First-principles data

When Ba2SrWO6 (P21/c, No. 14) is calculated with r²SCAN, the modulus of rigidity is 38.0 GPa, the modulus of elasticity in tension is 103 GPa, the Poisson coefficient is 0.35, the calculated density is 6.73 g/cm^3, the bulk modulus is 112 GPa and the universal anisotropy is 0.88.
We ran r²SCAN on Y4Al3 (P6/mmm) and found that its Bader partial charge averaged over Y sites is 0.82 e and its Bader partial charge averaged over Al sites is -1.10 e.